First-principles data

* TiPtAg (space group I4mm, #107), on the lattice of TiNiAg: LAK DOS within ~0.2 eV of EF 0.410 states/eV per atom, ⟨vF⟩ 4.262 10⁵ m/s
* AgTaWMo (space group Pm): DFT (PBEsol) polycrystalline Poisson's ratio ν (Hill average) 0.380, longitudinal sound velocity vl (polycrystalline) 4.482 km/s, transverse sound velocity vt of the polycrystalline aggregate 1.975 km/s, Debye temperature ΘD from the average sound velocity 261.7 K
* TiSe (space group P-6m2), on the lattice of TiS: HISS+SOC (remark: without LO-TO splitting) highest optical phonon frequency at Γ 377 cm⁻¹
* InBSb₂ (space group P4̄m2, #115), +1.6% uniaxial strain along [001]: HISS+SOC DOS within ~0.2 eV of EF 0.029 states/eV per atom
* LiGaS2 (space group I-42d): DFT (PBEsol) electron effective mass 0.33 m_0
* MgAg₂SnSe₄ (space group I4̄, #82): DFT (PBEsol) atomic volume 26.7 Å³/atom
* Ag2CdZrS4 (space group I-42m), -1% biaxial strain in the (100) plane: PET-MAD-S 1.6 (machine-learned potential) atomic volume 24.5 Å³/atom
* MgAg2GeS4 (space group P-42m): MGGAC electron effective mass 0.33 m_0
* Cd₂SiGeP₄ (space group I4̄, #82): OFR2 atomic volume 21.7 Å³/atom
* MgTiRuIr (space group F4̄3m, #216), -2% biaxial strain in the (111) plane: DFT (r2SCAN) (remark: without LO-TO splitting) highest optical phonon frequency at Γ 367 cm⁻¹
* BaYAgS3 (space group Cmcm): DFT (r2SCAN) transverse sound velocity vt of the polycrystalline aggregate 2.429 km/s, Debye temperature ΘD from the average sound velocity 277.7 K
* ScAg5 (space group F-43m): hybrid DFT (HSE06) (remark: doubtful: the k-mesh, or the interpolation on it, may be too coarse) DOS within ~0.2 eV of EF 0.532 states/eV per atom